formula & symmetry & system & lab value & theory & remark & result \\
\hline
NiBa$_3$N$_2$O & P4/mmm, #123 & P-on-O substitution (P$_{\mathrm{O}}$), substituted fraction x = 1/4 & - & r²SCAN+rVV10 & - & net spin moment of the cell 7 μB; largest spin moment on one atom 0.989 μB \\
Ir5CoAl4 & - & (110) film, about 8 Å thick, with Cu for the outermost Co & - & DFT-PBEsol & - & net magnetic moment 0.14 μB/atom \\
AlGa$_6$InN$_8$ & P3m1, #156 & neutral native N interstitial (N$_{\mathrm{i}}$), 48-atom host supercell & - & DFT-r2SCAN & - & largest shift of a host atom 0.882 Å \\
RuLiO$_3$ & P2$_1$/m, #11 & (001)-oriented surface, film thickness 14.2 Å & - & DFT (LDA) & - & work function 6.17 eV \\
Al$_3$RhRu$_2$ & P4/mmm, #123 & neutral vacant Al site (Va$_{\mathrm{Al}}$) (next to 4 Rh and 4 Ru), 24-atom supercell, referenced to the pure elements & - & DFT-HSE06 & doubtful: it includes the strain energy of another functional's geometry & formation energy 5.28 eV \\
Mg2MoPd9 & P4/mmm & Cd substituting for Mg, 1 in 8 & - & DFT-r2SCAN & - & substitution energy 0.72 eV \\
Cd2HgZnTe4 & Amm2 & Se substituting for Te (next to 2 Cd and 2 Hg), 1 in 16 & - & DD-r²SCANH & - & calculated widest gap near the Fermi level 1.198 eV; calculated gap between filled and empty levels 1.198 eV \\
NiCs$_2$BrCl$_5$ & I4mm, #107 & Te-on-Br substitution (Te$_{\mathrm{Br}}$), substituted fraction x = 1/4 & - & DFT-r2SCAN & doubtful & substitution energy -1.98 eV \\
wurtzite BeO & P6$_3$mc, #186 & Ru-on-Be substitution (Ru$_{\mathrm{Be}}$), 5.56% Ru doping & undoped BeO (P63mc): band gap = 10.6 eV & DFT-r2SCAN & - & calculated widest gap near the Fermi level 2.489 eV; calculated gap between filled and empty levels 0.000 eV \\
InBi$_2$O$_4$F & C2/m, #12 & (010)-oriented surface, film thickness 5.1 Å & - & DFT-r2SCAN & - & electron affinity 4.01 eV \\
ZrVCN & R$\bar{3}$m, #166 & neutral vacant C site (Va$_{\mathrm{C}}$), 32-atom supercell, referenced to the pure elements & - & PET-OMat-S (machine-learned potential) & - & formation energy 0.47 eV \\
AlMoTi$_2$C$_2$ & P6$_3$mc, #186 & neutral vacant Al site (Va$_{\mathrm{Al}}$), 48-atom supercell, referenced to the pure elements & - & r²SCAN+SOC & doubtful: it includes the strain energy of another functional's geometry & formation energy 3.17 eV \\
A15 Ta3Si & Pm-3n & - & Ta3Si (P42/n): formation enthalpy = -37 kcal/mol, or -0.401 eV/atom (298 K) & DFT-r2SCAN & - & formation energy -0.30 eV/atom \\
IrBaCsH$_6$ & F$\bar{4}$3m, #216 & (110)-oriented surface, film thickness 8.8 Å & - & DFT-r2SCAN & - & surface energy 0.28 J/m2 \\
ordered CoAl$_{0.75}$Ga$_{1.25}$ & P$\bar{4}$3m, #215 & - & - & DFT-r2SCAN & - & formation energy -0.15 eV/atom \\
ilmenite-type ZnGeO$_3$ & R$\bar{3}$, #148 & - & - & DFT-HSE06 & - & formation energy -1.64 eV/atom \\